Computed values

With RPBE, we obtain for CaCuBi (P63/mmc) (compare: mixture) a V_RPBE of 26.54 Å³/atom and a RPBE formation energy of -0.469 eV per atom.